DFT (LDA) gives β-NiAl (remark: without LO-TO splitting) a highest Γ-point phonon frequency of 309 cm^-1.